Simulation summary

compound	case	method	lowest zone-center optical phonon frequency (negative if imaginary) [cm⁻¹]	mean electronic dielectric constant ε_∞	directionally averaged long-wavelength refractive index	linear birefringence (e-ray index minus o-ray index)	observed
tetragonal scheelite VBiO4	uniaxial [001] strain of -1%	DFT (PBEsol)	72.08	7.248	2.692	-0.221	unstrained VBiO4 (phase not stated): refractive index 2.45 (single crystal, at 670 nm, mean refractive index)